Compound, Space group, Case, Functional, Remark, Vacuum work function [eV], experimental value
In₂IrZn (112̄0) surface, #194, 11.1 Å thick layer, optB88-vdW, -, 4.27, -
MoPdV₂ (110) surface, #123, 6.5 Å thick layer, HSE12s+SOC, -, 4.52, -
Ge₂Pd₇Sn (100) surface, #139, 6.0 Å thick layer, r2SCAN+SOC, -, 4.57, -
AgAl₂Co (110) surface, #225, 4.2 Å thick layer, WC, -, 4.14, -
InPtY₂ (110) surface, #123, 10.0 Å thick layer, r2SCAN+SOC, -, 3.37, -
SiTaW (010) surface, #46, 12.0 Å thick layer, DFT (PBEsol), -, 4.02, -
Al₅CuMn₄ (110) surface, #123, 7.8 Å thick layer, HSE06 hybrid DFT, doubtful, 4.59, -
Ga₄ScZr (010) surface, #44, 13.1 Å thick layer, HSE06 hybrid DFT, -, 4.30, -
AsS₂Y₃ (101̄0) surface, #164, 10.2 Å thick layer, r2SCAN+rVV10, -, 3.44, -
VSi2O6, C2/c, "(001) surface, 10.0 Å film", HSE06 hybrid DFT, "doubtful: the run may have ended in a false, metastable or unconverged electronic or spin state", 6.47, -
GaNbZn (100) surface, #129, 9.2 Å thick layer, r2SCAN+SOC, -, 4.42, -
dimolybdenum carbide (110) surface, #58, 10.4 Å thick layer, DFT-LDA, -, 4.20, Mo2C (phase not stated): work function 4.74 eV